Computed values

When an O vacancy near the interface between amorphous HfO2 and monolayer WS2, HfO2 on top (2.1 Å into the amorphous HfO2 from interface 1, total charge +1, reaction: H in the O vacancy → the vacancy + H on a nearby anion) is calculated with HSE06+D3(BJ) (remark: one path at one site in one model; not checked against measurements), the ΔE‡ (forward) is 2.56 eV.
We ran HSE on a Si dangling bond (backed by three Si) near the interface of HfO2/SiO2 on Si(001) (0.4 Å into the Si from interface 1, the upper (001) face of Si against SiO2, total charge 0, reaction: Si-H → bare Si + H in a nearby bond) (remark: one path at one site in one model; this method missed its lab check) and found that its ΔE‡ (forward) is 2.53 eV.
When a Si DB backed by three O atoms near the Si0.75Ge0.25(001)/SiO2 interface, Si0.75Ge0.25 strained to Si (3.6 Å into the amorphous SiO2 from interface 2, total charge 0, reaction: Si• + HCl → Si-Cl + H) is calculated with r2SCAN+rVV10 (remark: one path at one site in one model; the released atom ends up bonded, not free; an end point may not be fully relaxed; more than one step, with one saddle converged; the path dips below its start; not checked against measurements), the ΔE‡ (forward) is 0.39 eV.
We ran LC-ωPBE on three-coordinated Si defect (2 × N, 1 × O neighbors) near the interface of Si(001) with Si2N2O (3.5 Å into the amorphous Si2N2O from interface 1, total charge 0, reaction: Si• + H2O → Si-OH + H) (remark: one path at one site in one model; the released atom ends up bonded, not free; not checked against measurements) and found that its ΔE‡ (forward) is 1.20 eV, its activation energy for the reverse reaction, Ea,r is 1.22 eV and its ΔE_rxn is -0.02 eV.
When regular Zn-O bond near the a-SiO2/a-InGaZnO4 interface (0.6 Å into the amorphous SiO2 from interface 1, total charge 0, reaction: Zn-O + H2 → Zn-H + H-O) is calculated with HISS (remark: one path at one site in one model; the bonds that change differ from those named; not checked against measurements), the ΔE‡ (forward) is 2.52 eV, the activation energy for the reverse reaction, Ea,r is 0.48 eV and the ΔE_rxn is 2.04 eV.
We ran r²SCAN on a C3≡Si• dangling bond near the Al2O3/4H-SiC(0001) interface (0.8 Å into the 4H-SiC from interface 1, the Si face, (0001), of 4H-SiC against Al2O3, total charge 0, reaction: Si• + H2 → Si-H + H) (remark: one path at one site in one model; the same calculation in HSE06 missed its lab check) and found that its ΔE‡ (forward) is 0.52 eV, its activation energy for the reverse reaction, Ea,r is 0.08 eV and its ΔE_rxn is 0.44 eV.
When a regular Si-N bond near the interface of nitrided SiO2 on the polar faces of 4H-SiC (0.3 Å into the amorphous SiO2 from interface 1, the Si face, (0001), of 4H-SiC against nitrided SiO2, total charge 0, reaction: Si-N + H2 → Si-H + H-N) is calculated with r2SCAN+rVV10 (remark: one path at one site in one model; more than one step, with one saddle converged; not checked against measurements), the ΔE‡ (forward) is 1.89 eV and the activation energy for the reverse reaction, Ea,r is 1.12 eV.
When an O vacancy near the interface of amorphous Al2O3 on amorphous InGa3Zn2O8 (0.4 Å into the amorphous Al2O3 from interface 2, total charge +1, reaction: H in the O vacancy → the vacancy + H on a nearby anion) is calculated with HSE (remark: one path at one site in one model; not checked against measurements), the ΔE‡ (forward) is 1.78 eV.
When an As dangling bond (backed by two Ga and one Al) near the interface of Al2O3 on As-terminated GaAs(001) (1.0 Å into the GaAs from interface 2, the lower As-terminated (001) face of GaAs against Al2O3, total charge 0, reaction: As• + H2O → As-OH + H) is calculated with r2SCAN+rVV10 (remark: one path at one site in one model; the released atom ends up bonded, not free; an end point may not be fully relaxed; more than one step, with one saddle converged; the path dips below its start; the reactants have a lower arrangement; not checked against measurements), the ΔE‡ (forward) is 1.08 eV.
We ran r²SCAN on a regular O atom near the interface of amorphous Al2O3 on ZnO(11-20) (5.3 Å into the amorphous Al2O3 from interface 1, total charge +1, reaction: O-H → H on another O, sought towards the channel's middle) (remark: one path at one site in one model; may include a change elsewhere in the stack; not checked against measurements) and found that its ΔE‡ (forward) is 1.11 eV, its activation energy for the reverse reaction, Ea,r is 1.01 eV and its ΔE_rxn is 0.10 eV.
When a Ga dangling bond (backed by three N) near the interface of Si3N4 on the polar faces of Al0.25Ga0.75N (0.6 Å into the Al0.25Ga0.75N from interface 1, the metal face, (0001), of Al0.25Ga0.75N against Si3N4, total charge 0, reaction: among the atoms of Ga• + HF, a step that breaks Al-H and N-H and forms H-H) is calculated with HISS (remark: one path at one site in one model; a more direct path may be much lower; a carrier stays in the bands, so the reacting atoms have another charge; not checked against measurements), the ΔE‡ (forward) is 1.08 eV and the activation energy for the reverse reaction, Ea,r is 0.13 eV.
We ran HISS on vacant O site near the boundary between non-crystalline HfO2 and non-crystalline InGa3Zn2O8 (2.5 Å into the amorphous InGa3Zn2O8 from interface 1, total charge +1, reaction: H in the O vacancy → the vacancy + H on a nearby anion) (remark: one path at one site in one model; not checked against measurements) and found that its ΔE‡ (forward) is 1.00 eV, its activation energy for the reverse reaction, Ea,r is 0.87 eV and its ΔE_rxn is 0.13 eV.
When near-interface Ge dangling bond (back bonds: 2 Ge, 1 O) in GeO2 on Ge(001) (0.9 Å into the Ge from interface 1, total charge -1, reaction: Ge-H + H in a bond of the channel → bare Ge + H2) is calculated with HISS (remark: one path at one site in one model; the bonds that change differ from those named; not checked against measurements), the ΔE‡ (forward) is 1.04 eV, the activation energy for the reverse reaction, Ea,r is 1.32 eV and the ΔE_rxn is -0.28 eV.
We ran r²SCAN on host O atom near the interface of a-HfO2 on a-In2O3 (5.4 Å into the amorphous HfO2 from interface 1, total charge +1, reaction: O-H → H on another O, sought towards the channel's middle) (remark: one path at one site in one model; not checked against measurements) and found that its ΔE‡ (forward) is 0.43 eV, its activation energy for the reverse reaction, Ea,r is 0.78 eV and its ΔE_rxn is -0.35 eV.
When an N vacancy near the interface of Si3N4 on the polar faces of GaN (3.3 Å into the GaN from interface 2, the N face, (000-1), of GaN against Si3N4, total charge +2, reaction: H in the N vacancy → the vacancy + H on a nearby anion) is calculated with HISS (remark: one path at one site in one model; a higher saddle may be missing; not checked against measurements), the ΔE‡ (forward) is 1.81 eV and the activation energy for the reverse reaction, Ea,r is 2.31 eV.
When vacant O site near the boundary between non-crystalline Al2O3 and non-crystalline SiO2 (0.5 Å into the amorphous SiO2 from interface 1, total charge +1, reaction: H in the O vacancy → the vacancy + H on a nearby anion) is calculated with HISS (remark: one path at one site in one model; more than one step, with one saddle converged; not checked against measurements), the ΔE‡ (forward) is 2.01 eV.